Calculations on Li_{In} in bixbyite diindium trioxide (charge 0, on the In site with 6 O at 2.13 to 2.23 Å, atom: O with 1 O at 1.51 Å, 1 Li at 2.10 Å and 2 In at 2.32 to 2.36 Å, 2.1 Å from the defect) with HSE06 ΔSCF on r²SCAN geometries (remark: such values missed their lab check) yield a change in oxygen 1s binding energy from its perfect-crystal value of 1.87 eV.
With HSE06 ΔSCF, we obtain for an O atom (bonded to 2 Hf at 1.91 to 1.98 Å with an angle of 155°; 3.1 Å into the amorphous HfO2 from the interface) in a stack of amorphous HfO2 on amorphous Al2O3 (remark: atoms' shifts narrowly missed their lab check; one small model of the interface) an O 1s core-level shift with respect to the mean binding energy in the a-HfO2 interior of -0.61 eV.
Calculations on an Al_{Ga}-O_{i} pair in β-gallium sesquioxide in C2/m, monoclinic (charge -2, on the Ga site with 6 O at 1.94 to 2.08 Å, atom: O with 4 Ga at 2.03 to 2.07 Å and 3 O at 2.38 to 2.41 Å, part of the defect) with r²SCAN ΔSCF (remark: such values missed their lab check) yield an O 1s core-level shift with respect to the site-averaged pristine bulk value of -2.26 eV, an O 1s initial-state CLS vs. site-averaged O in the defect-free host of -2.01 eV and a screening contribution to the O 1s binding-energy shift vs. the oxygen site average in the pristine crystal of -0.25 eV.
Calculations on an added O atom (bonded to 1 H at 0.99 Å, 1 Ga at 1.95 Å and 1 In at 2.25 Å; 4.9 Å into the In0.5Ga0.5As from the interface) at O on As's site with added H (charge 0; 4.4 Å into the In0.5Ga0.5As from the interface) in a stack of Al2O3/In0.5Ga0.5As(001) stack (As-terminated substrate) with PBEsol ΔSCF on HSE06 geometries (remark: atoms' shifts narrowly missed their lab check; one small model of the interface; the alloy is an ordered stand-in; includes this model's interface dipole) yield an O 1s chemical shift from the average binding energy in the bulk-like region of the amorphous Al2O3 in the absence of the defect of -1.40 eV, an initial-state term of the O 1s XPS chemical shift, measured from the mean peak position within the amorphous Al2O3 layer of the model without the defect of -0.01 eV and a final-state contribution to the O 1s core-level shift relative to the mean line inside defect-free amorphous Al2O3 of -1.39 eV.
With r²SCAN ΔSCF, we obtain for an O atom (neighbours Ga at 1.86 Å (which has 4 O), Zn at 1.94 Å (4 O), In at 2.21 Å (5 O); 2.61 Å from the defect) at an O vacancy (charge +2; the missing O was bonded to 2 In and 2 Zn; nearest metals Zn at 2.4 Å, In at 2.4 Å, In at 2.4 Å, Zn at 2.9 Å and Zn at 3.4 Å) in amorphous In-Ga-Zn oxide (In:Ga:Zn = 1:1:4) (remark: not checked against measurements; a learned potential made the glass; without the cell's charged background, about 0.2 eV higher per unit of positive charge) a ΔEB(O 1s) with respect to the pristine-film O average of 0.61 eV.
With HSE06 ΔSCF, we obtain for an O atom (bonded to 2 Si at 1.61 Å with an angle of 132°; 6.1 Å into the amorphous SiO2 from the interface) in a stack of orthorhombic Hf0.5Zr0.5O2(100) film on an amorphous SiO2 substrate (remark: atoms' shifts narrowly missed their lab check; one small model of the interface; the alloy is an ordered stand-in; includes this model's interface dipole) a ΔEB(O 1s) relative to the average in the orthorhombic Hf0.5Zr0.5O2 interior of 1.75 eV.
Calculations on an O atom (neighbours Zn at 1.98 Å (which has 4 O), Zn at 1.98 Å (4 O), Zn at 2.04 Å (4 O), In at 2.09 Å (5 O); 3.14 Å from the defect) at an O vacancy holding one H (charge +1; as H on metal; the missing O was bonded to 1 In, 1 Ga and 1 Zn; nearest metals Zn at 1.8 Å, Ga at 2.0 Å, In at 2.7 Å, Zn at 3.3 Å and Zn at 3.4 Å) in amorphous In-Ga-Zn oxide (In:Ga:Zn = 5:1:6) with LAK ΔSCF on r²SCAN geometries (remark: not checked against measurements; a learned potential made the glass; without the cell's charged background, about 0.2 eV higher per unit of positive charge) yield a ΔEB(O 1s) with respect to the pristine-film O average of -0.01 eV.
With r²SCAN ΔSCF, we obtain for an O atom (of a hydroxyl; neighbours In at 2.11 Å (which has 4 O), In at 2.18 Å (6 O); H at 0.992 Å; 0.99 Å from the defect) at an O vacancy holding two H (charge +2; as one H on metal and a hydroxyl; the missing O was bonded to 2 In and 2 Zn; nearest metals Zn at 1.9 Å, In at 2.0 Å, In at 2.3 Å, Zn at 3.0 Å and Zn at 3.5 Å) in amorphous InZnO_x (In/Zn = 1/2) (remark: a learned potential made the glass; without the cell's charged background, about 0.2 eV higher per unit of positive charge) a ΔEB(O 1s) with respect to the pristine-film O average of 1.11 eV.
Calculations on P_{O} in quartz (silicon(IV) oxide) in P3_221, trigonal (charge -1, atom: O with 2 Si at 1.59 to 1.64 Å, 3.0 Å from the defect) with HSE06 ΔSCF on r²SCAN geometries (remark: such values missed their lab check) yield a change in oxygen 1s binding energy from its perfect-crystal value of -1.48 eV.
Calculations on an O atom (neighbours Zn at 1.95 Å (which has 4 O), Zn at 2.01 Å (4 O), In at 2.04 Å (4 O), Zn at 2.34 Å (5 O); 3.06 Å from the defect) at an O vacancy (charge 0; the missing O was bonded to 3 In and 1 Zn; nearest metals Zn at 1.7 Å, In at 2.1 Å, In at 2.1 Å, In at 2.6 Å and In at 3.5 Å) in amorphous phase of In-Ga-Zn-O with 2:1:1 cation stoichiometry with HSE06 ΔSCF on r²SCAN geometries (remark: not checked against measurements; a learned potential made the glass) yield a ΔEB(O 1s) with respect to the pristine-film O average of -0.08 eV.
Calculations on an O atom (in CO2; bonded to C, and to Hf of the surface) of reacted CO2 (turned into CHO3 (with OH from the slab, on Hf)) on amorphous HfO2 with 6.7 OH per nm² (coverage 0.84 per nm²) with HSE06 ΔSCF on r²SCAN+rVV10 geometries (remark: not checked against measurements; one small patch, and a learned potential made the glass; other products may be lower) yield an O 1s core-level shift (CLS) from the line of O bound to C in gas-phase CO2 of -5.16 eV.
With PBEsol ΔSCF on HSE06 geometries, we obtain for an O atom (bonded to 2 Si at 1.58 to 1.80 Å with an angle of 132°; 0.0 Å from the defect's centre; 5.8 Å into the amorphous SiO2 from the interface) at an O dangling bond (backed by one Si) (charge -1; 5.8 Å into the amorphous SiO2 from the interface) in a stack of SiO2/Si(110) (remark: atoms' shifts narrowly missed their lab check; one small model of the interface; atoms move off their sites) an O 1s chemical shift from the average binding energy in the bulk-like region of the amorphous SiO2 in the absence of the defect of -2.38 eV, an initial-state term of the O 1s XPS chemical shift, measured from the mean peak position within the amorphous SiO2 layer of the model without the defect of -2.19 eV and a final-state contribution to the O 1s core-level shift relative to the mean line inside defect-free amorphous SiO2 of -0.19 eV.